With PBE0-D3(BJ), we obtain for the gas-phase reaction Mo(NtBu)2Cl2 → Mo(NtBu)2Cl + Cl a bond-breaking enthalpy at 298 K of 409.8 kJ mol⁻¹ and a reaction entropy at 298 K and 1 bar of 151 J/(mol K). Calculations on the gas-phase reaction HfBr3 → HfBr2 + Br with r²SCAN-D4//PBE0-D3(BJ) (remark: not checked against measurements) yield a bond-breaking enthalpy at 298 K of 455.7 kJ mol⁻¹. Calculations on the gas-phase reaction SnFCl3 → SnCl3 + F with r²SCAN-D4//PBE0-D3(BJ) yield a bond-breaking enthalpy at 298 K of 443.1 kJ mol⁻¹. With r²SCAN-D4//PBE0-D3(BJ), we obtain for the gas-phase reaction Mg(CF3)Cl → MgCl + CF3 (remark: not checked against measurements) a bond-breaking enthalpy at 298 K of 240.4 kJ mol⁻¹. Calculations on the gas-phase reaction GeMe3(SiMe3) → GeMe3 + SiMe3 with ωB97M-V//PBE0-D3(BJ) yield a bond-breaking enthalpy at 298 K of 315.8 kJ mol⁻¹, a reaction free energy at 298 K and 1 bar of 262 kJ mol⁻¹, a reaction free energy at 500 K and 1 bar of 223 kJ mol⁻¹ and a reaction free energy at 700 K and 1 bar of 186 kJ mol⁻¹. Calculations on the gas-phase reaction SiBr(NMe2)3 → SiBr(NMe2)2 + NMe2 with ωB97M(2)//PBE0-D3(BJ) (remark: not checked against measurements) yield a bond-breaking enthalpy at 298 K of 412.3 kJ mol⁻¹. With ωB97M(2)//PBE0-D3(BJ), we obtain for the gas-phase reaction GeMe3F → GeMe3 + F a bond-breaking enthalpy at 298 K of 562.6 kJ mol⁻¹. Calculations on the gas-phase reaction AlH2Me → AlHMe + H with PBE0-D3(BJ) (remark: not checked against measurements) yield a bond-breaking enthalpy at 298 K of 334.2 kJ mol⁻¹ and a reaction entropy at 298 K and 1 bar of 122 J/(mol K). Calculations on the gas-phase reaction SiMe3(OtBu) → SiMe3 + OtBu with r²SCAN-D4//PBE0-D3(BJ) (remark: not checked against measurements) yield a bond-breaking enthalpy at 298 K of 458.4 kJ mol⁻¹. Calculations on the gas-phase reaction GaH3(OH2) → GaH3 + H2O with PBE0-D3(BJ) (remark: this method missed its lab check) yield a bond-breaking enthalpy at 298 K of 47.4 kJ mol⁻¹ and a reaction entropy at 298 K and 1 bar of 109 J/(mol K). Calculations on the gas-phase reaction TaMe3 → TaMe2 + Me with PBE0-D3(BJ) (remark: a ground state's spin is unsure) yield a bond-breaking enthalpy at 298 K of 309.3 kJ mol⁻¹ and a reaction entropy at 298 K and 1 bar of 136 J/(mol K). Calculations on the gas-phase reaction Sc(acac)3 → Sc(acac)2 + acac (acac: acetylacetonato) with ωB97M-V//PBE0-D3(BJ) (remark: not checked against measurements; the functionals disagree widely) yield a bond-breaking enthalpy at 298 K of 492.8 kJ mol⁻¹, a reaction free energy at 298 K and 1 bar of 433 kJ mol⁻¹, a reaction free energy at 500 K and 1 bar of 390 kJ mol⁻¹ and a reaction free energy at 700 K and 1 bar of 346 kJ mol⁻¹. Calculations on the gas-phase reaction SiCl4(NMe3) → SiCl4 + NMe3 with CCSD(T)//PBE0-D3(BJ) (remark: not checked against measurements; a ligand is only loosely held) yield a bond-breaking enthalpy at 298 K of 18.4 kJ mol⁻¹. Calculations on the gas-phase reaction GaMe(NMe2)2 → Ga(NMe2)2 + Me with r²SCAN-D4//PBE0-D3(BJ) (remark: not checked against measurements) yield a bond-breaking enthalpy at 298 K of 291.7 kJ mol⁻¹. With ωB97M(2)//PBE0-D3(BJ), we obtain for the gas-phase reaction MoCl4(OH) → MoCl4 + OH (remark: not checked against measurements) a bond-breaking enthalpy at 298 K of 255.3 kJ mol⁻¹. Calculations on the gas-phase reaction CoCp(CO)2 → CoCp(CO) + CO with r²SCAN-D4//PBE0-D3(BJ) (remark: this method missed its lab check) yield a bond-breaking enthalpy at 298 K of 191.5 kJ mol⁻¹. Calculations on the gas-phase reaction B(OMe)3 → B(OMe)2 + OMe with CCSD(T)//PBE0-D3(BJ) (remark: not checked against measurements) yield a bond-breaking enthalpy at 298 K of 566.4 kJ mol⁻¹. With r²SCAN-D4//PBE0-D3(BJ), we obtain for the gas-phase reaction Y(tBu)Cl2 → YCl2 + tBu (remark: not checked against measurements) a bond-breaking enthalpy at 298 K of 224.1 kJ mol⁻¹. With r²SCAN-D4//PBE0-D3(BJ), we obtain for the gas-phase reaction TiCpCl3 → TiCl3 + Cp (remark: not checked against measurements) a bond-breaking enthalpy at 298 K of 314.2 kJ mol⁻¹. With ωB97M-V//PBE0-D3(BJ) in PySCF, we obtain for the gas-phase reaction BiH2(NHtBu) → BiH2 + NHtBu (remark: not checked against measurements) a bond-breaking enthalpy at 298 K of 185.9 kJ mol⁻¹. Calculations on the gas-phase reaction SiMe3(iBu) → SiMe3 + iBu with PBE0-D3(BJ) yield a bond-breaking enthalpy at 298 K of 352.3 kJ mol⁻¹ and a reaction entropy at 298 K and 1 bar of 191 J/(mol K). With ωB97M-V//PBE0-D3(BJ), we obtain for the gas-phase reaction ZnMeEt → ZnEt + Me (remark: this method missed its lab check) a bond-breaking enthalpy at 298 K of 305.1 kJ mol⁻¹, a reaction free energy at 298 K and 1 bar of 262 kJ mol⁻¹, a reaction free energy at 500 K and 1 bar of 230 kJ mol⁻¹ and a reaction free energy at 700 K and 1 bar of 199 kJ mol⁻¹. With ωB97M-V//PBE0-D3(BJ), we obtain for the gas-phase reaction HfF4(OMe2) → HfF4 + Me2O (remark: not checked against measurements) a bond-breaking enthalpy at 298 K of 88.3 kJ mol⁻¹, a reaction free energy at 298 K and 1 bar of 46 kJ mol⁻¹, a reaction free energy at 500 K and 1 bar of 16 kJ mol⁻¹ and a reaction free energy at 700 K and 1 bar of -14 kJ mol⁻¹. Calculations on the gas-phase reaction AsEt3 → AsEt2 + Et with ωB97M(2)//PBE0-D3(BJ) yield a bond-breaking enthalpy at 298 K of 268.8 kJ mol⁻¹.